| Crystal | Symmetry | Case | Functional | Remark | Result |
|---|---|---|---|---|---|
| LaIn2BiTe4 | P2/m | +2.4% biaxial strain in the (001) plane | GGA-PBEsol | - | total energy per atom referenced to zero strain 4.467 meV per atom; average in-plane stress (tensile positive) 0.897 GPa |
| tetragonal Cu₂CdGeSe₄ | - | (001) plane strained biaxially by -3.6% | AM05 | - | total energy per atom referenced to zero strain 12.34 meV per atom; average in-plane stress (tensile positive) -2.353 GPa |
| cubic ZnSe | - | ε_[110] = -0.5%, uniaxial | r²SCAN | - | total energy per atom referenced to zero strain 0.163 meV per atom; axial stress under uniaxial loading (tensile positive) -0.417 GPa |
| Al2ZrO5 | Cmcm | -0.5% biaxial strain in the (001) plane | OFR2 | - | total energy per atom referenced to zero strain 0.370 meV per atom; average in-plane stress (tensile positive) -1.534 GPa |
| Cd₂Zn₃S₂Se₃ | #44 | (001) plane strained biaxially by +0.5% | GGA-PBEsol | - | total energy per atom referenced to zero strain 0.234 meV per atom; average in-plane stress (tensile positive) 0.323 GPa |
| B₂NP | #156 | (10-10) plane strained biaxially by +2% | GGA-PBEsol | - | total energy per atom referenced to zero strain 12.19 meV per atom; average in-plane stress (tensile positive) 11.02 GPa |
| wurtzite BeO | P63mc | -1.5% biaxial strain in the (11-20) plane | r²SCAN | - | total energy per atom referenced to zero strain 5.338 meV per atom; average in-plane stress (tensile positive) -7.887 GPa |
| CaC2-type SrC₂ | - | +1% biaxial strain in (100), no Poisson relaxation | r²SCAN | - | total energy per atom referenced to zero strain 1.650 meV per atom; average in-plane stress (tensile positive) 1.442 GPa |
| Ag₂HgBr₂I₂ | #1 | (010) plane strained biaxially by +1.5% | GGA-PBEsol | - | total energy per atom referenced to zero strain 0.743 meV per atom; average in-plane stress (tensile positive) 0.233 GPa |
| LiIn2SbTe2 | I-4m2 | +0.75% biaxial strain in the (110) plane | TM | - | total energy per atom referenced to zero strain 0.140 meV per atom; average in-plane stress (tensile positive) 0.250 GPa |
| PdIn₂ | #140 | +1.6% biaxial strain in (100), no Poisson relaxation | MACE-MPA-0 (machine-learned potential) | - | total energy per atom referenced to zero strain 4.677 meV per atom; average in-plane stress (tensile positive) 2.131 GPa |
| wurtzite GaN | P63mc | +1% biaxial strain in the (10-10) plane | WC | - | total energy per atom referenced to zero strain 2.795 meV per atom; average in-plane stress (tensile positive) 3.832 GPa |
| zinc-blende SiGe | - | (111) plane strained biaxially by +0.5% | GFN1-xTB (tight binding) | - | total energy per atom referenced to zero strain 0.533 meV per atom; average in-plane stress (tensile positive) 0.765 GPa |
| CuAgB₂S₂Se₂ | #5 | (010) plane strained biaxially by +1.6% | PET-OMat-S (machine-learned potential) | - | total energy per atom referenced to zero strain 2.507 meV per atom; average in-plane stress (tensile positive) 1.514 GPa |
| Föppl-structure LiO | - | ε = -1.5% along [11-20], all other strain components zero | GGA-PBEsol | - | total energy per atom referenced to zero strain 1.341 meV per atom; axial stress under uniaxial loading (tensile positive) -2.739 GPa |
| InGaN₂ | #166 | (10-10) plane strained biaxially by -0.8% | N12 | - | total energy per atom referenced to zero strain 1.496 meV per atom; average in-plane stress (tensile positive) -2.680 GPa |
| KZrF5 | Immm | -1.5% biaxial strain in the (001) plane, other dimensions held | r2SCAN+SOC | - | total energy per atom referenced to zero strain 3.365 meV per atom; average in-plane stress (tensile positive) -1.866 GPa |
| Si₂GeSn | #160 | (0001) plane strained biaxially by +2.4% | GFN1-xTB (tight binding) | - | total energy per atom referenced to zero strain 11.33 meV per atom; average in-plane stress (tensile positive) 2.955 GPa |
| 1T-PtS₂ | - | sheared by +2.25% between the [1-100] and [0001] axes | DFT-LDA | doubtful: it relaxed to a cell whose proportions differ from the given one's by over 8% | total energy per atom referenced to zero strain 1.415 meV per atom; shear stress component 1.197 GPa |
| MgCdS₂ | #160 | ε_[0001] = -0.5%, uniaxial | r²SCAN | - | total energy per atom referenced to zero strain 0.156 meV per atom; axial stress under uniaxial loading (tensile positive) -0.369 GPa |
| Cu | #225 | ε_[110] = +1%, uniaxial | PET-OMat-S (machine-learned potential) | - | total energy per atom referenced to zero strain 0.477 meV per atom; axial stress under uniaxial loading (tensile positive) 1.252 GPa |
| CsAuF₆ | #166 | +1% biaxial strain in (0001), no Poisson relaxation | SCAN+rVV10 | - | total energy per atom referenced to zero strain -0.112 meV per atom; average in-plane stress (tensile positive) 0.549 GPa |
| Lu₂PdAg | #123 | ε_[110] = +1.5%, uniaxial | r²SCAN | - | total energy per atom referenced to zero strain 1.517 meV per atom; axial stress under uniaxial loading (tensile positive) 1.561 GPa |
| AlBNP | #25 | (010) plane strained biaxially by -2% | DFT-LDA | doubtful | total energy per atom referenced to zero strain 5.044 meV per atom |